Computed values

compound, symmetry, method, electronic permittivity
orthorhombic strontium diiodide, Pnma, r²SCAN, 3.59